HSE06 on r2SCAN geometries run on a-InGaZnO4 (cooling rate 3 K/ps), O atom (bonded to 2 In and 1 Ga; 2.64 Å from the defect) at interstitial H (charge -1; as H on metal; nearest metals In at 1.9 Å, In at 2.0 Å, Ga at 2.7 Å, Ga at 2.8 Å and Zn at 3.0 Å) (remark: such values missed their lab check; a learned potential made the glass; usually not the lowest form at this charge) finished: C_Q (e²qQ/h) of ¹⁷O = 5.11 MHz